Computed values

Q: What does r²SCAN give for a Ga atom (bonded to 4 O at 1.83 to 1.88 Å) in amorphous InGaZnO4 of low density (4.75 g/cm³) (defect-free, quenched sample 8) (remark: such values missed their lab check; a learned potential made the glass)?
A: The quadrupole coupling C_Q of ⁷¹Ga is -11.3 MHz and the field-gradient asymmetry η is 0.14.

Task: estimate the HSE result for Zn-Zr co-doped wurtzite AlN with 12.5% Zn and 12.5% Zr on the cation sites (σ = 0, single SQS configuration, Al<sub>36</sub>Zn<sub>6</sub>Zr<sub>6</sub>N<sub>48</sub>) (remark: the same calculation in r2SCAN+rVV10 missed its lab check).
Answer: electromechanical coupling kt² 12.3 %

Q: What does rev-vdW-DF2 give for the reaction Ru(acac)2(CO)2(g) + 6 NH3(g) → Ru(s) + 6 HCN(g) + 6 CO(g) + 13 H2(g) (acac: acetylacetonate) (remark: this method missed its lab check, putting depositions too far uphill)?
A: The electronic reaction energy is 21.36 eV, the reaction free energy with each gas at 1 bar (200 °C) is 6.08 eV, the reaction free energy with each gas at 1 bar (300 °C) is 3.60 eV and the reaction free energy with each gas at 1 bar (400 °C) is 1.09 eV.

Q: What does r2SCAN+rVV10 give for one Xe atom in amorphous SiOCN with 11% H (modelled as Si40O40N18C10H14) (at one cell's lowest site, centred 2.95 Å from the nearest atom of the undisturbed glass, closest contact Xe to H 2.97 Å, at rest) (remark: the glass is a bond-switching model)?
A: The harmonic wavenumber of the guest with the glass held still (highest mode) is 40 cm-1, the harmonic wavenumber of the guest with the glass held still (2nd highest mode) is 30 cm-1 and the harmonic wavenumber of the guest with the glass held still (3rd highest mode) is 10 cm-1.